Calculated properties

Within r²SCAN+D3(BJ), SnPtS4 in P-3m1 is found to have an average electron effective mass of 0.45 m_0.
Within r2SCAN, Rb2PbSe2O8 in R-3m is found to have an average electron effective mass of 0.60 m_0.
HHgOF in Pnma was studied in TPSS, where its average electron effective mass equals 0.45 m_0.
Within r2SCAN, RbNaSc2S4 in P-6m2 is found to have an average electron effective mass of 0.71 m_0.
CsAgTe in P6_3/mmc was studied in LDA+SOC (remark: doubtful: the gap is so narrow that the bands may be inverted), where its average electron effective mass equals 0.05 m_0.
B4P2AsSb in P-4m2 was studied in r2SCAN, where its average electron effective mass equals 0.30 m_0.
ordered K0.75Na0.25CN in Fmm2 was studied in r2SCAN (remark: doubtful), where its average electron effective mass equals 1.23 m_0.
Within PBEsol, Y4Cu4O4SSe3 in P4mm is found to have an average electron effective mass of 0.25 m_0.
Within r²SCAN+D3(BJ)-ATM, SrCaMgP2 in Cmc2_1 is found to have an average electron effective mass of 0.37 m_0.
Within r2SCAN, La3O4Br in P4/mmm is found to have an average electron effective mass of 0.53 m_0.
Cd2ZnSeTe2 in Imm2 was studied in r2SCAN, where its average electron effective mass equals 0.10 m_0.
Within PBEsol, K3AlGa2O6 in C2/m is found to have an average electron effective mass of 0.35 m_0.
LuScAl2O6 in R3 was studied in r²SCAN+D3(BJ)-ATM (remark: doubtful), where its average electron effective mass equals 4.01 m_0.
Within rMS-RPBEl, LiInSnTe3Se in P1 (remark: doubtful) is found to have an average electron effective mass of 0.23 m_0.
InSb3N2As2 in P3m1 was studied in r2SCAN, where its average electron effective mass equals 0.59 m_0.
Ca2AgAlS4 in I-42m was studied in r²SCAN+D3(BJ), where its average electron effective mass equals 0.30 m_0.